Relaxed structures from a DFT study of C on Si's site near the interface of SiO2 on 4H-SiC(1-100)

They can include metastable forms and reference structures, such as a clean host or a free molecule. Learned potentials proposed many of the starting structures, and made any amorphous part.

A periodic cell (C81H4O69Si111), relaxed in r2SCAN:
265
Lattice="12.3112 0 0 0 10.0772 0 -0.1149 0.7693 25.09" pbc="T T T"
Si 7.6 5.209 0.221
Si 4.509 5.294 0.167
C 7.74 7.106 0.248
C 1.47 7.199 0.231
C 4.582 7.206 0.184
H 3.025 10.036 0.177
Si 10.736 5.167 0.339
Si 1.461 5.311 0.312
C 10.725 7.061 0.369
Si 6.086 2.707 1.138
Si 3.013 2.797 1.099
C 6.056 4.591 1.064
C 9.143 4.561 1.128
Si 3.036 7.773 1.137
Si 6.143 7.791 1.075
Si 9.174 2.716 1.227
Si 12.285 2.667 1.157
C 12.285 4.553 1.173
C 3.019 4.688 1.178
Si 9.205 7.78 1.215
Si 12.269 7.775 1.182
C 3.033 9.641 1.203
C 6.156 9.672 1.166
C 9.185 9.672 1.185
C 12.226 9.653 1.192
Si 1.49 0.206 2.04
Si 4.583 0.216 2.023
C 1.521 2.099 2.025
C 4.537 2.114 1.997
Si 7.657 0.203 2.092
Si 10.717 0.2 2.097
C 7.625 2.099 2.07
C 10.735 2.095 2.073
Si 6.104 5.224 2.881
Si 9.181 5.222 2.918
Si 12.28 5.208 2.947
Si 3.043 5.255 2.944
C 3.049 7.143 2.922
C 6.146 7.124 2.867
C 12.286 7.11 2.942
C 9.212 7.117 2.959
Si 1.515 2.71 3.812
Si 4.568 2.713 3.794
Si 7.651 2.711 3.829
Si 10.742 2.708 3.835
C 1.511 4.599 3.839
C 4.583 4.603 3.807
C 7.645 4.599 3.802
C 10.728 4.595 3.819
Si 7.666 7.74 3.816
Si 10.753 7.737 3.839
Si 1.515 7.75 3.825
Si 4.602 7.756 3.786
C 1.501 9.639 3.822
C 4.595 9.645 3.806
C 7.669 9.629 3.848
C 10.738 9.627 3.855
Si 3.051 0.184 4.7
Si 6.126 0.188 4.709
Si 9.206 0.183 4.735
Si 12.284 0.185 4.722
C 3.046 2.08 4.7
C 6.112 2.082 4.691
C 9.201 2.08 4.719
C 12.284 2.082 4.709
Si 1.517 5.222 5.614
Si 4.6 5.223 5.582
Si 7.669 5.223 5.585
Si 10.746 5.222 5.598
C 1.525 7.117 5.606
C 4.608 7.12 5.573
C 7.68 7.115 5.59
C 10.761 7.113 5.61
Si -0.025 2.699 6.484
Si 3.055 2.697 6.472
Si 6.134 2.697 6.461
Si 9.217 2.699 6.494
C 3.068 4.587 6.491
C 6.134 4.585 6.467
C 9.213 4.588 6.485
C 12.28 4.588 6.497
Si -0.013 7.735 6.499
Si 3.073 7.735 6.482
Si 6.146 7.738 6.47
Si 9.221 7.737 6.487
C -0.019 9.623 6.498
C 3.059 9.624 6.483
C 6.142 9.625 6.482
C 9.223 9.625 6.505
C 4.602 2.067 7.334
C 1.51 2.068 7.358
C 7.674 2.07 7.362
C 10.76 2.078 7.398
Si 4.604 10.248 7.36
Si 1.52 10.251 7.376
Si 7.682 10.254 7.375
Si 10.763 10.257 7.395
Si 6.148 5.209 8.238
C 6.167 7.101 8.238
Si -0.026 5.21 8.279
Si 3.083 5.207 8.274
Si 9.226 5.212 8.266
C -0.006 7.104 8.281
C 3.088 7.102 8.27
C 9.236 7.106 8.26
Si 1.512 2.678 9.127
Si 4.619 2.684 9.09
Si 7.683 2.688 9.135
C 1.523 4.569 9.133
C 7.678 4.575 9.117
Si 4.65 7.713 9.141
Si 7.7 7.729 9.138
C 4.622 9.598 9.132
C 7.7 9.615 9.15
Si 10.77 2.694 9.189
C 4.639 4.572 9.17
C 10.746 4.584 9.209
Si 1.543 7.726 9.155
Si 10.764 7.731 9.164
C 1.525 9.611 9.159
C 10.776 9.62 9.175
C 3.077 2.028 9.921
C 6.134 2.046 9.983
C 9.217 2.062 10.036
Si 3.086 10.208 10.014
Si 6.155 10.236 10.017
Si 9.237 10.258 10.049
C 0.009 2.07 10.104
Si -0.002 10.245 10.085
Si 1.537 5.21 10.888
Si 7.682 5.205 10.872
C 1.561 7.102 10.937
C 4.704 7.084 10.926
C 7.721 7.106 10.914
Si 4.69 5.19 10.983
Si 10.752 5.23 11.013
C 10.765 7.123 10.959
Si 3.075 2.677 11.62
Si 6.104 2.639 11.745
C 3.08 4.566 11.739
Si 9.237 2.648 11.82
C 9.155 4.532 11.815
Si 0.006 7.731 11.812
Si 3.154 7.678 11.776
Si 6.219 7.751 11.823
Si 9.239 7.789 11.804
C 3.105 9.546 11.799
C 6.169 9.627 11.794
C 9.25 9.664 11.834
Si 0.021 2.722 11.914
C 6.245 4.519 11.903
C 0.017 4.612 11.856
C 0.01 9.596 11.892
C 1.648 2.035 12.648
C 4.547 2.057 12.611
C 7.634 2.054 12.677
C 10.776 2.052 12.723
Si 1.599 10.208 12.686
Si 4.619 10.242 12.674
Si 7.684 10.251 12.721
Si 10.786 10.253 12.798
O 8.729 4.879 13.202
O 3.357 6.918 13.236
O -0.059 7.037 13.307
Si 3.061 5.324 13.437
O 6.481 7.343 13.434
O 9.11 7.461 13.415
Si 0.167 5.428 13.516
Si 7.188 4.396 13.596
H 10.714 2.456 13.742
O 7.325 2.777 13.923
O 2.157 2.513 13.952
Si 3.802 2.756 14.141
H 4.645 9.784 14.079
O 1.631 5.245 14.162
O 7.681 9.539 14.207
O 1.745 9.734 14.223
O 4.073 4.392 14.318
Si 7.789 7.912 14.263
O 10.794 9.752 14.367
O 11.488 4.758 14.578
O 6.784 4.998 15.039
O 4.231 2.098 15.526
Si 1.803 9.103 15.703
O 7.982 7.344 15.775
O 2.787 7.802 15.775
Si 11.166 9.492 15.929
O 0.271 8.719 16.07
Si 11.309 4.804 16.177
Si 6.04 5.186 16.447
O 10.237 5.977 16.401
O 5.124 6.505 16.418
O 10.691 3.381 16.62
O 11.221 0.817 16.703
Si 9.278 7.206 16.742
O 10.074 8.577 16.711
O 2.351 10.217 16.744
Si 4.001 7.598 16.849
Si 4.113 2.865 16.95
O 2.814 3.828 17.027
O 5.346 3.884 17.043
O 0.384 5.041 17.009
O 4.638 9.078 17.098
Si 11.416 2.197 17.469
O 0.677 2.541 17.645
O 7.23 5.223 17.64
Si 1.395 3.99 17.765
Si 3.644 10.21 17.754
O 4.121 1.657 18.011
O 7.12 10.345 18.071
O 3.303 7.119 18.232
O 8.791 6.646 18.29
C 8.218 5.474 18.398
O 10.808 2.239 18.947
O 8.659 4.616 19.221
O 3.172 9.628 19.188
O 1.679 4.423 19.297
Si 7.707 10.383 19.483
Si 3.262 8.052 19.571
O 9.303 9.832 19.587
O 7.762 1.949 20.11
O 1.906 7.689 20.345
O 4.676 7.798 20.289
O 11.514 8.268 20.356
Si 11.152 2.289 20.529
Si 8.412 3.342 20.506
O 6.864 9.429 20.617
Si 10.424 9.48 20.682
Si 1.114 4.425 20.82
O 11.285 0.757 21.019
O 0.153 3.125 20.953
O 0.27 5.811 21.01
Si 0.459 7.435 21.02
O 9.887 3.125 21.113
Si 6.02 8.157 21.125
O 6.893 6.773 21.211
O 7.657 4.324 21.53
O 2.356 4.24 21.892
O 9.543 9.085 21.974
Si 7.72 5.801 22.21
O 9.186 6.515 22.389
O 0.57 7.941 22.542
O 5.467 8.289 22.637
Si 9.326 7.987 23.093
O 2.907 8.969 23.118
Si 2.696 4.55 23.454
Si 1.369 8.805 23.628
O 4.054 5.451 23.74
O 7.226 5.584 23.743
Si 4.435 8.939 23.653
O 0.748 10.328 23.677
O 4.931 10.508 23.755
O 7.626 0.926 23.865
O 10.476 0.902 23.894
O 1.415 5.454 23.898
H 10.682 5.52 24.019
O 10.627 8.187 24.049
O 7.964 8.302 23.961
O 2.824 3.296 24.533
Si 6.149 1.131 24.556
Si 11.967 1.057 24.562
Si 9.05 1.226 24.605
O 5.941 2.744 24.748
O -0.106 2.676 24.766
O 9.062 2.85 24.815

A periodic cell (C81H4O69Si111), relaxed in r2SCAN:
265
Lattice="12.3112 0 0 0 10.0772 0 -0.1149 0.7693 25.09" pbc="T T T"
Si 7.639 5.147 0.132
C 4.614 7.194 0.133
Si 4.536 5.279 0.156
C 7.769 7.057 0.178
C 1.498 7.183 0.228
H 3.043 10.033 0.171
Si 10.759 5.142 0.336
Si 1.486 5.293 0.306
C 10.75 7.036 0.355
C 6.089 4.574 1.023
Si 6.172 7.767 1.038
Si 6.104 2.692 1.131
Si 3.035 2.783 1.114
C 9.16 4.538 1.111
Si 3.065 7.763 1.117
Si 9.192 2.694 1.22
Si 12.302 2.651 1.155
C -0.004 4.537 1.169
C 3.044 4.677 1.175
Si 9.218 7.75 1.184
Si 12.288 7.76 1.173
C 3.05 9.631 1.193
C 9.197 9.647 1.173
C 12.241 9.638 1.188
C 6.176 9.652 1.154
Si 1.506 0.195 2.037
Si 4.601 0.202 2.017
C 1.536 2.088 2.028
C 4.559 2.102 2
Si 7.671 0.187 2.085
Si 10.729 0.183 2.091
C 7.64 2.085 2.065
C 10.749 2.079 2.07
C 6.154 7.116 2.842
Si 6.121 5.217 2.858
Si 9.184 5.21 2.903
Si 12.288 5.201 2.944
Si 3.053 5.251 2.94
C 3.06 7.139 2.909
C 9.212 7.106 2.938
C 12.291 7.102 2.935
Si 1.519 2.707 3.814
Si 4.577 2.71 3.795
Si 7.656 2.705 3.827
Si 10.746 2.703 3.833
C 1.518 4.597 3.839
C 4.594 4.601 3.798
C 7.65 4.593 3.795
C 10.731 4.591 3.812
Si 1.519 7.747 3.818
Si 7.668 7.734 3.804
Si 10.752 7.731 3.83
Si 4.609 7.752 3.776
C 1.505 9.636 3.819
C 4.601 9.641 3.801
C 7.673 9.623 3.844
C 10.74 9.621 3.85
Si 3.053 0.185 4.697
Si 6.129 0.187 4.707
Si 9.207 0.181 4.733
Si 12.284 0.185 4.72
C 3.05 2.082 4.701
C 6.117 2.081 4.693
C 9.204 2.08 4.719
C 12.287 2.083 4.711
Si 1.509 5.227 5.615
Si 4.593 5.228 5.581
Si 7.66 5.226 5.583
Si 10.737 5.225 5.595
C 1.514 7.122 5.604
C 4.6 7.125 5.569
C 7.669 7.119 5.585
C 10.747 7.116 5.606
Si 3.045 2.706 6.476
Si 6.125 2.705 6.464
Si 9.209 2.706 6.496
Si 12.278 2.708 6.487
C 3.055 4.597 6.499
C 6.122 4.593 6.47
C 9.204 4.596 6.486
C 12.269 4.597 6.499
Si -0.03 7.743 6.5
Si 3.06 7.743 6.482
Si 6.134 7.746 6.473
Si 9.208 7.744 6.489
C -0.029 9.631 6.498
C 3.049 9.632 6.48
C 6.133 9.633 6.482
C 9.214 9.633 6.505
C 4.59 2.08 7.338
C 1.498 2.082 7.366
C 7.664 2.082 7.362
C 10.751 2.089 7.403
Si 1.508 10.263 7.378
Si 4.591 10.261 7.359
Si 7.672 10.265 7.376
Si 10.752 10.267 7.399
Si 6.121 5.226 8.243
C 6.142 7.119 8.247
Si 3.053 5.224 8.291
Si 9.205 5.229 8.27
Si 12.26 5.227 8.286
C -0.039 7.12 8.287
C 3.06 7.119 8.274
C 9.209 7.123 8.269
Si 1.486 2.699 9.139
Si 4.593 2.707 9.095
Si 7.662 2.709 9.134
C 7.652 4.597 9.115
C 4.597 9.619 9.129
Si 10.751 2.714 9.196
C 1.485 4.59 9.162
C 4.607 4.596 9.185
C 10.726 4.606 9.219
Si 1.51 7.744 9.158
Si 4.62 7.734 9.15
Si 10.73 7.75 9.185
Si 7.673 7.75 9.155
C 1.503 9.631 9.16
C 7.679 9.636 9.152
C 10.757 9.639 9.18
C 3.052 2.051 9.931
C 6.109 2.076 9.98
C 9.195 2.082 10.033
Si 3.061 10.23 10.016
Si 6.129 10.266 10.008
C -0.015 2.099 10.123
Si -0.021 10.27 10.092
Si 9.217 10.275 10.055
Si 1.473 5.236 10.935
Si 7.642 5.239 10.867
C 1.51 7.127 10.941
C 4.659 7.115 10.943
C 7.677 7.136 10.939
Si 4.641 5.224 11.007
Si 10.713 5.258 11.03
C 10.71 7.151 10.994
Si 3.033 2.7 11.632
Si 6.068 2.684 11.739
Si 9.207 2.684 11.809
C 3.02 4.59 11.768
C 9.118 4.562 11.793
Si 3.101 7.703 11.782
Si -0.038 7.761 11.822
Si 6.173 7.8 11.843
C 3.076 9.574 11.799
C 6.137 9.676 11.775
C 9.223 9.695 11.843
Si -0.018 2.75 11.946
C 6.205 4.56 11.902
Si 9.174 7.819 11.875
C -0.014 9.624 11.889
C 12.252 4.647 11.957
C 4.515 2.098 12.617
C 1.612 2.048 12.675
C 7.602 2.116 12.653
C 10.731 2.08 12.731
Si 1.573 10.217 12.703
Si 4.592 10.279 12.668
Si 7.651 10.324 12.687
Si 10.768 10.282 12.803
O 8.713 4.932 13.177
O 3.239 6.934 13.241
O 12.208 7.097 13.328
Si 2.955 5.345 13.473
O 6.389 7.469 13.464
O 8.98 7.553 13.5
Si 7.174 4.45 13.575
Si 0.041 5.506 13.653
H 10.66 2.463 13.759
O 7.316 2.831 13.914
O 2.128 2.529 13.974
Si 3.771 2.802 14.146
H 4.625 9.822 14.073
O 1.527 5.246 14.235
O 1.756 9.691 14.225
O 7.613 9.706 14.192
O 4 4.438 14.34
Si 7.666 8.075 14.349
O 10.873 9.804 14.363
O 11.318 5.105 14.858
O 6.772 5.086 14.996
O 4.219 2.16 15.535
O 2.912 7.756 15.747
Si 1.809 8.969 15.668
O 7.64 7.763 15.914
O 0.289 8.46 15.948
Si 11.204 9.32 15.887
O 10.945 2.994 16.435
Si 11.193 4.584 16.378
Si 6.202 5.184 16.493
O 9.96 8.579 16.534
O 5.244 6.478 16.605
O 2.296 10.09 16.749
O 11.543 0.524 16.813
Si 4.082 7.58 16.879
Si 4.151 2.93 16.959
O 9.723 5.197 16.975
O 5.461 3.866 17.061
O 2.9 3.966 17.085
O 0.24 4.905 17.228
O 4.663 9.098 17.152
Si 8.502 8.284 17.276
Si 11.724 1.957 17.43
O 7.545 5.045 17.501
O 0.956 2.421 17.556
Si 3.579 10.199 17.747
Si 1.456 3.941 17.814
C 8.769 4.866 17.801
O 7.825 9.745 17.825
O 4.092 1.654 17.967
O 3.273 7.141 18.217
O 8.545 7.24 18.423
O 9.064 4.156 18.842
O 11.153 2.125 18.919
O 3.163 9.632 19.21
O 1.727 4.286 19.362
Si 8.01 10.19 19.379
Si 3.318 8.048 19.566
O 9.594 9.879 19.604
O 7.844 1.801 19.679
Si 8.548 3.194 20.205
O 4.791 7.8 20.161
O 11.671 8.168 20.34
O 2.055 7.614 20.446
O 6.993 9.354 20.385
Si 11.302 2.142 20.529
Si 10.643 9.385 20.717
Si 1.174 4.339 20.883
O 9.891 2.793 20.996
Si 6.119 8.113 21.024
O 0.175 3.083 21.081
O 0.372 5.743 21.056
Si 0.585 7.354 21.058
O 11.533 10.711 21.062
O 7.838 4.282 21.197
O 6.925 6.723 21.237
O 2.432 4.155 21.925
O 9.647 9.004 21.924
Si 7.834 5.686 22.079
O 9.271 6.447 22.306
O 5.519 8.415 22.499
O 0.613 7.901 22.567
Si 9.38 7.907 23.043
O 2.939 8.959 23.095
Si 2.742 4.509 23.476
O 7.367 5.433 23.642
Si 1.409 8.791 23.633
Si 4.481 8.943 23.591
O 4.094 5.419 23.736
O 0.777 10.308 23.681
O 4.944 10.516 23.75
O 7.644 0.897 23.852
O 10.497 0.872 23.884
O 1.457 5.42 23.896
O 8.002 8.243 23.883
H 10.704 5.494 24.016
O 10.653 8.135 24.029
Si 11.987 1.038 24.558
Si 6.17 1.118 24.552
Si 9.07 1.199 24.595
O 2.861 3.263 24.555
O 5.967 2.729 24.741
O -0.089 2.658 24.764
O 9.081 2.822 24.809

A periodic cell (C81H4O69Si111), relaxed in r2SCAN:
265
Lattice="12.3112 0 0 0 10.0772 0 -0.1149 0.7693 25.09" pbc="T T T"
Si 7.625 5.163 0.129
C 4.604 7.205 0.146
Si 4.524 5.29 0.16
C 7.761 7.072 0.182
C 1.489 7.192 0.239
H 3.032 10.04 0.178
Si 10.748 5.15 0.34
Si 1.475 5.301 0.309
C 10.742 7.043 0.364
C 6.079 4.586 1.024
Si 6.163 7.779 1.044
Si 6.095 2.704 1.136
Si 3.024 2.793 1.11
C 9.147 4.547 1.11
Si 3.055 7.772 1.129
Si 9.18 2.704 1.223
Si 12.29 2.659 1.16
C 12.297 4.545 1.172
C 3.033 4.686 1.177
Si 9.209 7.76 1.19
Si 12.278 7.768 1.183
C 3.039 9.639 1.201
C 12.23 9.647 1.195
C 6.165 9.664 1.161
C 9.186 9.656 1.181
Si 1.494 0.203 2.043
Si 4.59 0.211 2.023
C 1.526 2.096 2.029
C 4.548 2.111 2.001
Si 7.66 0.196 2.092
Si 10.717 0.191 2.097
C 7.63 2.094 2.07
C 10.737 2.087 2.074
C 6.145 7.124 2.847
Si 6.111 5.225 2.861
Si 9.173 5.217 2.905
Si 12.277 5.207 2.947
Si 3.042 5.257 2.944
C 3.05 7.145 2.918
C 9.202 7.113 2.943
C 12.281 7.109 2.943
Si 1.509 2.713 3.817
Si 4.566 2.716 3.798
Si 7.646 2.711 3.831
Si 10.735 2.709 3.837
C 1.507 4.603 3.841
C 4.584 4.607 3.8
C 7.639 4.599 3.798
C 10.72 4.596 3.814
Si 7.659 7.74 3.809
Si 10.741 7.737 3.836
Si 1.508 7.753 3.825
Si 4.599 7.758 3.782
C 1.495 9.642 3.825
C 4.59 9.648 3.807
C 7.663 9.629 3.85
C 10.729 9.626 3.856
Si 3.042 0.19 4.703
Si 6.118 0.192 4.713
Si 9.197 0.186 4.739
Si 12.273 0.19 4.726
C 3.039 2.087 4.704
C 6.106 2.086 4.696
C 9.194 2.085 4.724
C 12.276 2.087 4.714
Si 1.498 5.23 5.619
Si 4.582 5.231 5.583
Si 7.65 5.23 5.586
Si 10.726 5.229 5.598
C 1.504 7.125 5.61
C 4.59 7.128 5.573
C 7.659 7.122 5.59
C 10.737 7.12 5.61
Si 3.034 2.709 6.479
Si 6.115 2.708 6.468
Si 9.199 2.709 6.5
Si 12.267 2.71 6.491
C 3.044 4.6 6.5
C 6.111 4.596 6.471
C 9.193 4.598 6.488
C 12.258 4.6 6.502
Si 3.05 7.746 6.487
Si 6.124 7.748 6.477
Si 9.198 7.746 6.493
Si 12.271 7.746 6.504
C 3.039 9.635 6.486
C 6.123 9.636 6.487
C 9.203 9.635 6.511
C 12.271 9.634 6.503
C 4.579 2.081 7.34
C 1.487 2.083 7.369
C 7.654 2.083 7.367
C 10.74 2.091 7.408
Si 1.497 10.265 7.383
Si 4.581 10.262 7.364
Si 7.661 10.266 7.382
Si 10.741 10.269 7.405
Si 6.111 5.226 8.245
C 6.132 7.119 8.25
Si 3.042 5.225 8.292
Si 9.195 5.229 8.273
Si 12.249 5.227 8.289
C 3.05 7.12 8.278
C 9.199 7.123 8.272
C 12.263 7.121 8.29
Si 1.475 2.699 9.143
Si 4.583 2.706 9.097
Si 7.652 2.708 9.139
C 7.643 4.595 9.114
C 4.587 9.618 9.134
Si 10.74 2.714 9.202
C 1.474 4.59 9.162
C 4.596 4.595 9.184
C 10.714 4.605 9.223
Si 1.5 7.744 9.162
Si 4.61 7.733 9.153
Si 7.663 7.748 9.157
Si 10.721 7.749 9.188
C 1.491 9.632 9.166
C 7.669 9.635 9.158
C 10.745 9.639 9.187
C 3.041 2.051 9.932
C 6.099 2.072 9.982
C 9.185 2.08 10.043
Si 3.05 10.23 10.02
Si 6.119 10.264 10.014
C -0.027 2.098 10.129
Si -0.035 10.27 10.1
Si 9.206 10.274 10.063
Si 1.462 5.234 10.934
Si 7.632 5.231 10.867
C 1.501 7.126 10.942
C 4.649 7.113 10.945
C 7.668 7.131 10.94
Si 4.631 5.219 11.003
Si 10.702 5.253 11.035
C 10.704 7.147 10.994
Si 3.023 2.702 11.633
Si 6.058 2.676 11.74
Si 9.197 2.677 11.823
C 3.01 4.591 11.764
C 9.105 4.556 11.801
Si 3.091 7.701 11.785
Si -0.045 7.758 11.826
Si 6.163 7.795 11.842
C 3.065 9.572 11.802
C 6.126 9.671 11.786
C 6.193 4.551 11.89
Si 9.17 7.812 11.867
C -0.028 9.622 11.9
C 9.21 9.689 11.854
Si -0.03 2.749 11.954
C 12.243 4.646 11.955
C 4.504 2.095 12.617
C 1.603 2.05 12.674
C 7.589 2.107 12.667
C 10.723 2.071 12.75
Si 1.562 10.223 12.7
Si 4.578 10.278 12.672
Si 7.638 10.313 12.705
Si 10.752 10.27 12.82
O 8.686 4.929 13.177
O 3.235 6.937 13.245
O 12.207 7.099 13.331
Si 2.947 5.346 13.47
O 6.387 7.459 13.466
O 8.988 7.531 13.493
Si 7.142 4.448 13.569
Si 0.033 5.502 13.654
H 10.652 2.468 13.773
O 7.289 2.83 13.918
O 2.121 2.522 13.976
Si 3.762 2.802 14.148
H 4.61 9.822 14.078
O 1.522 5.247 14.228
O 1.737 9.714 14.227
O 7.612 9.672 14.213
O 3.989 4.436 14.33
Si 7.674 8.039 14.33
O 10.813 9.752 14.382
O 11.309 5.093 14.831
O 6.672 5.117 14.938
O 4.221 2.175 15.54
Si 1.815 9.016 15.677
O 2.91 7.804 15.757
O 7.714 7.688 15.907
Si 11.209 9.332 15.907
O 0.3 8.507 15.982
Si 11.123 4.667 16.388
O 10.869 3.068 16.462
Si 6.196 5.228 16.476
O 5.244 6.548 16.577
O 10.042 8.498 16.64
O 2.292 10.148 16.745
O 11.453 0.579 16.786
Si 4.132 2.981 16.948
O 9.777 5.418 16.925
Si 4.086 7.633 16.881
O 2.858 3.987 17.039
O 5.42 3.933 17.058
O 0.218 4.947 17.205
Si 8.579 8.137 17.235
O 4.66 9.16 17.151
Si 11.662 2.017 17.412
O 7.544 5.102 17.368
O 0.903 2.454 17.527
Si 3.573 10.262 17.744
Si 1.418 3.975 17.776
C 8.747 5.462 17.876
O 4.081 1.714 17.972
O 7.862 9.428 17.972
O 3.299 7.198 18.236
O 8.668 6.826 18.284
O 11.123 2.129 18.916
O 9.042 4.548 18.93
O 3.154 9.694 19.207
O 1.726 4.312 19.327
Si 8.06 10.24 19.418
O 7.945 1.871 19.552
Si 3.343 8.119 19.573
O 9.63 9.864 19.61
Si 8.573 3.395 20.074
O 4.831 7.915 20.154
O 11.726 8.265 20.353
Si 11.267 2.237 20.519
O 2.101 7.677 20.48
O 7.029 9.451 20.452
Si 1.182 4.387 20.848
Si 10.679 9.454 20.764
O 9.876 2.947 20.933
O 0.395 5.802 21.013
O 11.483 0.744 21.118
O 0.168 3.149 21.059
Si 0.621 7.407 21.061
Si 6.135 8.193 21.06
O 7.772 4.316 21.199
O 6.963 6.807 21.213
O 2.429 4.199 21.908
O 9.667 9.018 21.936
Si 7.816 5.713 22.069
O 9.265 6.462 22.307
O 5.519 8.431 22.532
O 0.617 7.911 22.583
Si 9.384 7.916 23.051
O 2.932 8.979 23.111
Si 2.73 4.529 23.467
O 7.337 5.477 23.633
Si 4.469 8.962 23.615
O 4.08 5.441 23.737
Si 1.404 8.806 23.651
O 0.766 10.319 23.689
O 4.929 10.536 23.762
O 7.632 0.903 23.86
O 10.484 0.877 23.895
O 1.443 5.434 23.897
O 8.008 8.261 23.889
H 10.694 5.505 24.019
O 10.657 8.14 24.037
O 2.85 3.281 24.548
Si 11.974 1.047 24.566
Si 6.161 1.133 24.56
Si 9.057 1.207 24.603
O 5.961 2.744 24.746
O -0.103 2.666 24.768
O 9.068 2.83 24.813
